Calculated properties

r2SCAN+rVV10 gives the reaction Zr(NMe2)4 → Zr(NMe2)3* + NMe2* (dissociative adsorption) on bare ZrO<sub>2</sub>(-111) in the monoclinic phase (simulation box cross-sectional area: 1.33 nm2) (remark: other bonds change too; charges from the smooth valence density) a total Bader charge of the incoming gas-phase atoms with the products adsorbed of 0.14 e. HSE06 on r2SCAN geometries predicts that an H on metal at an O vacancy holding one H (charge -1; with two electrons trapped on metals) in amorphous In-Ga-Zn oxide (In:Ga:Zn = 1:1:4) (remark: such values missed their lab check, which had only other elements; a learned potential made the glass; most sites may ionize in a larger cell; some sites include a lasting rearrangement of the glass; most sites are probably less stable than at charge +1) has a size of the quadrupole coupling C_Q of ²H, mean over the 9 sites where it's bonded to 2 Zn of 0.065 MHz and a size of the quadrupole coupling C_Q of ²H, mean over the 3 sites where it's bonded to 3 Zn of 0.048 MHz.